SevenNet-l3i5 (machine-learned potential) run on InCoTiHf in P4mm, +2% uniaxial strain along [110], other dimensions held finished: strain energy = 3.553 meV atom⁻¹, uniaxial tensile stress (negative in compression) = 3.177 GPa